First-principles data

a-SiO2 (4.1 OH/nm²), C atom (in a molecule with no bond to the surface; bonded to H and 2 C; one of 5 alike) of intact adsorbed SiPh(OMe)3, surface coverage 0.69 nm⁻²
functional: HSE06 ΔSCF on r2SCAN+rVV10 geometries
remark: its lab check passed, but had no case like this; one small patch, and a learned potential made the glass; the surface is metastable, as it has a lower form
binding energy Eb of the carbon 1s level with respect to the vacuum level of the surface without adsorbates (calibrated to one measured line): 289.66 eV

gas-phase dissociation SiF4(thf)⁺ (in loosely held pieces) → SiF4⁺ + THF, thf: tetrahydrofuran
functional: ωB97M-V//ωB97X-D3(BJ)
remark: not checked against measurements
energy of dissociation at 0 K: 6.06 eV